First-principles data

formula; symmetry; system; theory; result
Sr3LaAgMn2O9; P321; -; r²SCAN; magnetic moment per atom 0.00 μB per atom
cubic Sc₂O₃; #206; -; DD-RSH-CAM; calculated DD-RSH-CAM minimum direct gap minus fundamental gap 0.00 eV
cadmium gallium tin phosphide CdGa₃SnP₅; #1; (0 1 3) surface plane; r2SCAN+rVV10; surface formation energy 0.95 J m⁻²
HfSeS; #11; -; r2SCAN+rVV10; average volume per atom 24.0 Å^3/atom
cesium cadmium titanium oxide Cs₂CdTiO₄; #82; -; r²SCAN; "density 5.00 g cm⁻³; energy above the convex hull of competing phases 27 meV/atom; cohesive energy E_c 4.56 eV per atom"
Pd₂Al intermetallic; #225; spin-orbit: if heavy; phonons alone in r2SCAN, at 300 K; "phonon-limited electrical resistivity at 300 K (r2SCAN, including any spin-orbit correction) 3.47 μΩ-cm; electron MFP at 300 K (r²SCAN, incl. SOC correction if any) 38.6 nm"
Pb2GeS4; P21; -; DD-r2SCANH with spin-orbit coupling; difference between the lowest direct and fundamental band gaps (E_dir − E_g) in DD-r2SCANH 0.21 eV
hafnium titanium oxide HfTi₂O; #65; -; r²SCAN; "shear modulus of elasticity 108 GPa; Young's modulus 264 GPa"